Computed values

Formula	Space group	Case	Functional	Bader charge of Pd (at the transition state) [e]	Magnetic moment of Pd (at the transition state) [μB]	Relaxation volume (at the transition state) [Å³]	Shortest Pd-B distance (at the transition state) [Å]	Shortest Pd-Ta distance (at the transition state) [Å]
tantalum diboride (TaB2)	#191	interstitial palladium diffusion	r²SCAN	-0.63	0	27.0	2.04	2.24